Simulation summary

Compound	Space group	Case	Theory	Result	experimental value
Ni₂AlAs	Pmn2₁, No. 31	-	DFT (PBE)	unit-cell parameter a 3.511 Å; unit-cell edge length b 5.393 Å; lattice constant c 5.730 Å; ρ 6.712 g/cm3; ⟨dNN⟩ 2.370 Å; closest atom–atom distance 2.346 Å	-
scheelite strontium tungstate	-	N incorporated on the O sublattice, 12.5% N	r2SCAN meta-GGA	unit-cell parameter a 5.468 Å; lattice constant c 12.03 Å; mean separation between the doped site and its nearest neighbour (NN) 1.859 Å; change in average atomic volume 1.534 %	-
hexagonal Ni₃Sn	-	-	DFT (PBEsol)	unit-cell parameter a 5.231 Å; lattice constant c 4.194 Å	a = 5.293, c = 4.249 Å (LT, Mg3Cd type, powder, X-ray diffraction)
Sn₄SSe₇	-	2D slab	DFT (PBE)	unit-cell parameter a 3.852 Å; unit-cell edge length b 13.32 Å; thickness between the outermost atoms 3.275 Å	-